Simulation summary

One impact of a neutral 5 eV H atom on uncovered (-111) face of HfO2 in the monoclinic phase (normal incidence, impact line 0.80 Å from an O atom 1.2 Å below the top and 1.59 Å from a Hf atom 1.2 Å below the top, slab at 0 K) was studied in r²SCAN molecular dynamics (remark: one trajectory, not a mean), where its greatest depth of the H (below the host's highest atom, negative above it) equals 3.75 Å, its closest approach of the projectile to any Hf atom equals 1.40 Å and its closest approach of the projectile to any O atom equals 0.85 Å.